Q: What does r2SCAN+U give for FeSrO2Cl (space group No. 12)?
A: The volume per atom is 18.0 Å^3/atom.

Task: estimate the r2SCAN result for Ga2Ir4FeMn (space group No. 123).
Answer: magnetization M 1.13 μB per atom